First-principles data

When ThOS (P4/nmm) is measured, the bulk modulus is 201 GPa. r2SCAN gives ThOS in P4/nmm a bulk modulus of 143 GPa.

r2SCAN gives YTiO₂N in Cc, monoclinic a bulk modulus of 149 GPa.